DFT results

## PaBC in Cmcm
DFT (r2SCAN) results
total magnetic moment per atom: 0.00 μB per atom

## Nb2WO8 in Cm
DFT (r2SCAN) results
heat of formation: -2.67 eV atom⁻¹

## GeTeS in Cc
r2SCAN+rVV10 results
heat of formation: -0.18 eV atom⁻¹

## ZrTi3Mn6Co2 in P3m1, (20-21) slab
DFT (r2SCAN) results
E_surf: 2.05 J/m²